Q: What does DFT-LDA give for HfZrO (space group P3m1) (+3.6% shear strain between [0001] and [1-100])?
A: The calculated band gap is 0.00 eV.

Q: What does GFN1-xTB (tight binding) give for trigonal SnSi5 (space group P3m1, No. 156)?
A: The elastic constant C44 is 30.71 GPa, the Poisson's ratio (Hill average) is 0.291, the Vickers hardness (empirical estimate) is 5.553 GPa, the longitudinal speed of sound in a polycrystal is 6.377 km/s, the transverse speed of sound in a polycrystal is 3.465 km/s and the elastic Debye temperature is 402.3 K.